Calculated properties

| Formula | Space group | Theory | Bulk modulus B0 [GPa] | lab value |
|---|---|---|---|---|
| Ba6PdAg5 | Cmmm | r²SCAN | 28 | - |
| C12H18Cd3N12O2S4 | P-1 | r2SCAN+rVV10 | 14 | - |
| ErBe13 | Fm-3c, No. 226 | r²SCAN | 115 | - |
| SrPd8Cu4 | I4/mmm, No. 139 | r²SCAN | 142 | - |
| ZrSnBi | P4/nmm, No. 129 | r2SCAN+rVV10 | 90 | - |
| Ag3F8 | P2_1/c, No. 14 | r²SCAN | 28 | - |
| VWMn4 | F-43m, No. 216 | r²SCAN | 141 | - |
| YbPtIn4 | Cmcm | r²SCAN | 72 | - |
| Sr4PdGa3 | Pmm2 | r²SCAN | 34 | - |
| Y3Zr4 | P63/m | r²SCAN | 64 | - |
| ZnVP2O7 | P-1, No. 2 | r2SCAN+U | 82 | - |
| Ti2TeS2 | P2_1/m, No. 11 | r²SCAN | 48 | - |
| SrCoNiP2 | I-4m2, No. 119 | r²SCAN | 88 | - |
| Mg3MnCo8 | R3m, No. 160 | r²SCAN | 135 | - |
| YRuSn | P4/nmm, No. 129 | r²SCAN | 89 | - |
| Ti2CoRh | P4/mmm, No. 123 | r²SCAN | 184 | - |
| Ba2SiP2 | P21/c | r2SCAN+rVV10 | 43 | - |
| Ba2IrCu | R3m, No. 160 | r2SCAN+rVV10 | 25 | - |
| AuBiSb2 | C2/m, No. 12 | r2SCAN+rVV10 | 65 | - |
| CoRu4Al5 | P4/mmm, No. 123 | r²SCAN | 207 | - |
| BaTiO3 | P63/mmc | r²SCAN | 133 | BaTiO3 (tetragonal, P4mm): bulk modulus = 177 GPa (polycrystal, 293 K) |
| Ca3Au4Sn | R-3m, No. 166 | r²SCAN | 62 | - |
| ordered Ba0.8Ca0.2ZrO3 | P4/mmm, No. 123 | r²SCAN | 164 | - |
| Ti3TeO8 | P1, No. 1 | r²SCAN | 8 | - |